| crystal | space group | functional | computed direct gap Eg^dir [eV] | computed band gap including spin-orbit coupling [eV] |
|---|---|---|---|---|
| BiGa(BO3)2 | R-3c | HSE06 | 5.40 | 4.38 |